Calculated properties

crystal, space group, system, theory, result
NbRhP, Pnma, -, PBEsol, density of states N(E) averaged over approximately EF ± 0.4 eV 0.630 states/eV per atom; arithmetic mean of the Voigt and Reuss shear moduli 96.74 GPa; E_VRH 257.9 GPa; ν (Hill average) 0.333; polycrystalline P-wave velocity 6.547 km s⁻¹; transverse elastic wave velocity in the polycrystal 3.276 km s⁻¹
Ti2Ru4PtAl3, Cm, "Ga_Al center (next to 3 Al, 8 Ru and 3 Ti), site fraction 1/9", mBEEF, density of states N(E) averaged over approximately EF ± 0.4 eV 0.344 states/eV per atom
La2Au4Al3Si, P-4m2, "V_Au⁰ center (site 1 of 3), 30-atom supercell", HSE06, density of states N(E) averaged over approximately EF ± 0.4 eV 0.407 states/eV per atom
HfZr4MoN6, Pm, -, HLE17, density of states N(E) averaged over approximately EF ± 0.4 eV 0.425 states/eV per atom
In5SnSe6, Cm, middle pair, PBEsol, density of states N(E) averaged over approximately EF ± 0.4 eV 0.110 states/eV per atom
Ca2HfPt7P3, I-4m2, "Ca_Pt⁰ center (site 3 of 4), 26-atom supercell", HSE06, density of states N(E) averaged over approximately EF ± 0.4 eV 0.288 states/eV per atom
SnSi5C2Ge4, P3m1, "neutral C vacancy (4-fold site), 36-atom cell", r2SCAN+SOC, density of states N(E) averaged over approximately EF ± 0.4 eV 0.231 states/eV per atom
Y5Sb3, P63/mcm, -, r2SCAN, density of states N(E) averaged over approximately EF ± 0.4 eV 0.719 states/eV per atom
CoPt2Cu4, Immm, -, r2SCAN, density of states N(E) averaged over approximately EF ± 0.4 eV 0.485 states/eV per atom; spin polarisation in the vicinity of the Fermi level -28.04 %; largest local spin magnetic moment μ_spin 2.071 μ_B
Ta3Fe8Sn, R3m, -, PBEsol, density of states N(E) averaged over approximately EF ± 0.4 eV 1.024 states/eV per atom; spin polarisation in the vicinity of the Fermi level -20.67 %; largest local spin magnetic moment μ_spin 1.658 μ_B
Cu2RhSe4, P2/m, -, r2SCAN+D3(BJ), density of states N(E) averaged over approximately EF ± 0.4 eV 0.419 states/eV per atom
Ta2CrB6, P6/mmm, "P_B center (site 1 of 2), site fraction 1/24", r2SCAN, density of states N(E) averaged over approximately EF ± 0.4 eV 0.287 states/eV per atom; spin polarisation in the vicinity of the Fermi level 3.41 %; total spin magnetic moment of the cell 9.429 μ_B; largest local spin magnetic moment μ_spin 2.474 μ_B